Calculated properties

Crystal; Symmetry; Method; Remark; Result; experimental value
RuNiSr3O6; R-3c; PBE+U; -; net magnetic moment μ 0.00 μB per atom; -
hexagonal diamond Si; P63/mmc; PBE; -; "length of lattice vector a 3.856 Å; c-axis length 6.371 Å; density 2.275 g/cm^3; average distance from each atom to its closest neighbor 2.366 Å"; "a = 3.8, c = 6.28 Å (δ-Si, α-La type, decompressed from β-Si); Si (diamond, Fd-3m): density 2.3296 g/cm³ (298 K, X-ray density)"
α-tungsten trioxide; P4/nmm; PBEsol; without LO-TO splitting; maximum zone-center phonon frequency (no LO-TO splitting) 1035 cm⁻¹; -
Al2ScLaO6; P4/mmm; SevenNet-l3i5 (machine-learned potential); -; atomic volume 10.3 Å³/atom; -